Computed values

| Formula | System | Theory | Remark | Enthalpy change from the free reactants at 298 K [kJ/mol] |
|---|---|---|---|---|
| gas-phase ligand-exchange intermediate (reactants Al(CH3)2Cl + BH3, products AlH(CH3)2 + BH2Cl) | singlet, both breaking and forming bonds present | r2SCAN-D4//ωB97X-D3(BJ) | not checked against measurements | -93.2 |
| reactant complex of the gas-phase ligand exchange Ru(C2H5)Cp(CO)2 + AlH3 → RuHCp(CO)2 + AlH2(C2H5) | spin singlet | PW6B95-D3(BJ)//ωB97X-D3(BJ) | not checked against measurements | -38.0 |
| product complex of the gas-phase silylation Cu(Me-amd) + SiH4 → Cu(SiH3) + HMe-amd | singlet; HMe-amd: N,N'-dimethylacetamidine, Me-amd: N,N'-dimethylacetamidinate | PW6B95-D3(BJ)//ωB97X-D3(BJ) | not checked against measurements | -151.3 |
| product complex of the gas-phase protolysis WH2Cp2 + HI → WH2CpI + CpH | spin singlet | PW6B95-D3(BJ)//ωB97X-D3(BJ) | not checked against measurements | -28.2 |